compound	symmetry	system	theory	shortest Nb–Nb distance [Å]	shortest Nb–Ru distance [Å]	shortest Ru–Ru distance [Å]
elemental ruthenium (Ru)	No. 194	random distribution of Nb on the Ru sublattice, concentration of 3.1 per 100 host sites	GGA-PBEsol	2.75	2.60	2.58